Computed values

According to DFT-HSE06, BaZnIn$_{3}$ in I-4m2, #119 (remark: without LO-TO splitting) has a highest zone-center phonon frequency of 153 cm⁻¹.